InSbS2Se (P21/m) by r²SCAN+D3(BJ) -> atomic volume 26 Å³/atom
K3Na3BiSb (Cm) by PET-OMat-S (machine-learned potential) -> atomic volume 38 Å³/atom
Ti8Ta6Al (R-3) by EAM (force field) -> atomic volume 18 Å³/atom
ordered Cd0.2Hg0.8Te (Imm2) by PBEsol -> atomic volume 34 Å³/atom